Task: estimate the HSE06 at r2SCAN's lattice result for Mg on Si's site next to P on Si's site in 4H-SiC in P63mc (4H polytype, charge 0, C1 symmetry).
Answer: length of the shortest P–C bond at the defect center 1.739 Å